* molybdenum chromium carbide (MoCrC) (space group P2_1/c): r²SCAN atomic volume 11.5 Å³/atom